gaseous MoO(Si(OSiH3)3)F3 was studied in ωB97X-D3(BJ), where its dipole moment equals 1.02 D.